[r²SCAN] intermetallic DyRhZn (#62): electric field gradient V_zz at Rh = -7.98 ×10²¹ V/m², EFG asymmetry (Rh) = 0.76, electric field gradient V_zz at Zn = -2.41 ×10²¹ V/m², EFG asymmetry (Zn) = 0.32, size of the Zn NMR quadrupolar coupling C_Q = 7.12 MHz, highest-frequency Zn NQR line = 2.10 MHz
[r²SCAN] intermetallic Ni2PtZn (#119): CIELAB lightness L* = 85, a* value = -2, color parameter b* = 4, chroma C* = 4
[r²SCAN] rhodium gold silicide (Rh2AuSi) (#123): density of states at the Fermi energy = 0.50 per eV per atom
[r²SCAN+rVV10] ScTeBr (#59): effective mass of electrons = 1.20 m₀